DFT-PBEsol run on ScPt₂Cd (I4̄m2), with the lattice vectors of ScPt₂In finished: electron-phonon resistivity at 300 K = 10.9 μΩ cm